{"formula": "PbSnSe2", "sg": "#160", "case": "freestanding sheet, 4 layers", "xc": "rVV10", "remark": "doubtful", "WF [eV]": 5.61}
{"formula": "Co3Ga", "case": "(100)-oriented film, about 7 Å thick, with Sn for the outermost Ga", "xc": "WC", "WF [eV]": 4.44}
{"formula": "Ru2Co2NiAl5", "case": "(11-20)-oriented film, about 8 Å thick (on the ordered crystal's own axes), with Si for the outermost Al", "xc": "r2SCAN", "remark": "doubtful", "WF [eV]": 5.00}
{"formula": "ScAgSn", "sg": "#186", "case": "(10-10)-oriented surface, 7.9 Å film", "xc": "HSE06", "WF [eV]": 4.37}
{"formula": "ScZr4N5", "case": "(110)-oriented film, about 10 Å thick ({210} on the underlying cubic axes), with O for the outermost N", "xc": "HSE06", "WF [eV]": 2.55}
{"formula": "LaNi3Zn2", "case": "(110) film, about 12 Å thick (on the ordered crystal's own axes), with Cu for the outermost Ni", "xc": "PBEsol", "WF [eV]": 3.62}
{"formula": "ScFeC2", "sg": "P4/nmm", "case": "(100) surface, 9.9 Å film", "xc": "r2SCAN+rVV10", "WF [eV]": 3.67}
{"formula": "BaRh2Sb", "sg": "R-3m", "case": "(10-10) surface, 3.9 Å film", "xc": "r2SCAN+rVV10", "WF [eV]": 2.89}
{"formula": "CoMnS3", "sg": "P21/m", "case": "(100) surface, 11.3 Å film", "xc": "r2SCAN", "remark": "doubtful", "WF [eV]": 5.60}
{"formula": "PdNi4", "case": "(100)-oriented film, about 7 Å thick ({211} on the underlying cubic axes), with Pt for the outermost Ni", "xc": "N12", "WF [eV]": 5.01}
{"formula": "In6GaBi2", "case": "(001)-oriented film, about 8 Å thick (on the ordered crystal's own axes), with Hg for the outermost In", "xc": "OFR2", "WF [eV]": 4.23}
{"formula": "RhNiAl2", "sg": "#225", "case": "(110)-oriented surface, 8.3 Å film", "xc": "HSE06", "WF [eV]": 4.97}
{"formula": "GaAlSe2", "case": "Se-site Bi (next to 3 Ga) in a sheet, 12.5% Bi", "xc": "HSE06", "remark": "doubtful", "WF [eV]": 5.04}
{"formula": "Ti6N2O", "sg": "#162", "case": "(10-10)-oriented surface, 13.4 Å film", "xc": "r2SCAN+D3(BJ)-ATM", "WF [eV]": 3.14}
{"formula": "GaAlGe", "sg": "#216", "case": "(110)-oriented surface, 6.6 Å film", "xc": "HSE06", "remark": "doubtful", "WF [eV]": 4.27}
{"formula": "Au5Cu4Ga2", "sg": "#12", "case": "(100)-oriented surface, 8.6 Å film", "xc": "r2SCAN", "WF [eV]": 4.60}
{"formula": "V5WRu4", "sg": "#123", "case": "(110)-oriented surface, 8.5 Å film", "xc": "PBEsol", "WF [eV]": 4.84}
{"formula": "NbNiSi2", "sg": "#129", "case": "(100)-oriented surface, 8.9 Å film", "xc": "r2SCAN", "remark": "doubtful", "WF [eV]": 4.64}
{"formula": "α-polonium", "case": "(111)-oriented surface, 11.4 Å film", "xc": "PBEsol", "remark": "doubtful", "WF [eV]": 5.05}
{"formula": "BiTeS", "sg": "C2/m", "case": "(010) surface, 6.4 Å film", "xc": "HSE06", "remark": "doubtful", "WF [eV]": 4.11}
{"formula": "TiIrAl2", "case": "(100)-oriented film, about 8 Å thick, with Pt for the outermost Al", "xc": "HSE06", "WF [eV]": 4.59}
{"formula": "MnNi2", "sg": "I41/amd", "case": "(001) surface, 16.2 Å film", "xc": "LDA", "WF [eV]": 4.87}
{"formula": "Fe2CoPd3", "sg": "#123", "case": "(110)-oriented surface, 3.7 Å film", "xc": "PBEsol", "WF [eV]": 4.82}
{"formula": "Rh4Co", "sg": "#12", "case": "(100)-oriented surface, 11.4 Å film", "xc": "r2SCAN", "remark": "doubtful", "WF [eV]": 4.75}